N12 run on Be₂Si₂P₃Bi (C2, no. 5) finished: m_h* (harmonic average over directions) = 0.319 mₑ, G_H = 63.75 GPa, Young's modulus E in the Hill approximation = 154.9 GPa, ν (Hill average) = 0.215, polycrystalline longitudinal sound velocity = 6.372 km s⁻¹
BLYP run on SnAl₂PbO₆ (Amm2, no. 38) (remark: doubtful) finished: m_h* (harmonic average over directions) = 1.311 mₑ
rev-vdW-DF2 run on MgBa₂S₂Cl₂ (I4/mmm, no. 139) finished: m_h* (harmonic average over directions) = 0.772 mₑ
WC run on MgBaNF (P4/nmm, no. 129) (remark: doubtful) finished: m_h* (harmonic average over directions) = 1.723 mₑ
HSE06+D3(BJ) run on ordered AlTe₀.₅Se₀.₅At (P-1, no. 2) finished: m_h* (harmonic average over directions) = 0.499 mₑ, ΔE_mix vs. C2/m AlSeAt and C2/m AlTeAt = 3.866 meV per atom
MS-PBEl run on TiSi₅C₆ (P3m1, no. 156) finished: m_h* (harmonic average over directions) = 0.752 mₑ
MGGAC run on SnBeBaO₄ (Cm, no. 8) finished: m_h* (harmonic average over directions) = 2.745 mₑ
DFT (PBEsol) run on SnCaK₄Se₂Te₂ (Pm, no. 6) finished: m_h* (harmonic average over directions) = 1.261 mₑ
DFT (PBEsol) run on TaTl₃Te₄ (I-43m, no. 217) (remark: doubtful) finished: m_h* (harmonic average over directions) = 0.496 mₑ
MGGAC run on NbCsS₂ (P-6m2, no. 187) finished: m_h* (harmonic average over directions) = 0.522 mₑ
DFT (r2SCAN) run on HgCu₂GeS₃Te (Cm, no. 8) (remark: doubtful: the gap is so narrow that the bands may be inverted) finished: m_h* (harmonic average over directions) = 0.792 mₑ
MS1 run on NaLaOSe (P4/nmm, no. 129) (remark: doubtful) finished: m_h* (harmonic average over directions) = 0.741 mₑ
DFT (PBEsol) run on Cu₂InLaO₄ (P-3m1, no. 164) finished: m_h* (harmonic average over directions) = 1.895 mₑ, G_H = 23.07 GPa, Young's modulus E in the Hill approximation = 64.76 GPa, elastic stiffness coefficient c11 = 142.6 GPa, elastic stiffness coefficient c12 = 77.50 GPa
vdW-DF3-opt2 run on InGaY4N6 (Cm) finished: m_h* (harmonic average over directions) = 0.466 mₑ
rSCAN run on CdK₂SiSe₄ (I-42m, no. 121) finished: m_h* (harmonic average over directions) = 1.271 mₑ
DFT (PBEsol) run on MgAu₂SiS₄ (Pmn2₁, no. 31) (remark: doubtful) finished: m_h* (harmonic average over directions) = 0.736 mₑ